According to BLYP, Sn2TiSiO8 [P-1, No. 2] has a theoretical lowest direct bandgap of 2.098 eV.
According to DFT-PBE, WTl6O6 [R-3, No. 148] has a D_calc of 7.951 g/cm^3, an average distance from each atom to its closest neighbor of 2.155 Å, a cell length a of 9.757 Å, a length of lattice vector c of 11.45 Å and an average W-site bond length (6 nearest neighbors) of 1.953 Å.
According to DFT-PBE, γ′-PdFe3N has a near-Fermi-level density of states (DOS, window half-width ≈ 0.2 eV) of 0.841 states/eV per atom, a spin polarization P close to the Fermi level of -68.70 %, a largest on-site spin moment of 2.613 μB, an orientationally averaged unscreened plasma frequency of 3.771 eV and a bulk resistivity × MFP, directional mean of 10.81 10⁻¹⁶ Ω m².
At the vdW-DF-cx level, Sn3GeSi [R3m, No. 160] shows a heat of formation of 0.1 eV atom⁻¹.